Simulation summary

* diamond cubic Si, interstitial nickel atom neighboring aluminum on a lattice site (Ni_i–Al_Si), charge 0, spin 1/2, about Cs symmetry, nucleus: Si with 4 Si at 2.34 to 2.45 Å and 1 Ni at 2.38 Å, 2.38 Å from the atom with the most spin, mean of 2 alike: HSE06 hybrid DFT (remark: the isotropic part lacks core polarization) ²⁹Si a_iso 15.2 MHz, anisotropic ²⁹Si hyperfine constant b (A∥ = a + 2b) 1.49 MHz